According to RPBE//r²SCAN+rVV10, the reaction O-Nb(OEt)4* + H2O → O-Nb(OH)(OEt)3* + EtOH (co-reactant's ligand exchange; following O-H* + Nb(OEt)5 → O-Nb(OEt)4* + EtOH; the grafted Nb is bonded to one O and one OH of the surface) on α-cristobalite SiO2(101) with a single-silanol density of 4.9 nm⁻² (1.63 nm² cell) (remark: r2SCAN+rVV10 missed its lab check on barriers; the path ends above the lowest product, and the step's own rise may be far lower) has an overall activation energy (maximum energy increase from any state to any later state, including desorption) of 0.37 eV.